Computed values

According to DFT-r2SCAN, Ba3In2MoO9 [P-3m1] has an ε∞ of 4.76, a lowest optical phonon frequency at Γ of 25 cm^-1 and a max. Gamma-point phonon frequency (incl. LO/TO splitting) of 789 cm^-1.
According to DFT-r2SCAN, LaBiCu2S4 [Pm] has an ε∞ of 9.63, a wavenumber of the softest optical phonon of 45 cm^-1, a max. Gamma-point phonon frequency (incl. LO/TO splitting) of 325 cm^-1 and a frequency of Cu vibrating in phase with its periodic images of 106 cm^-1.